DFT results

Calculations on HfGeSn4N8 (Pm) with SCAN yield an energy relative to the composition-weighted average of GeSn2N4 and HfSn2N4 in their P21/m forms of 23.00 meV per atom.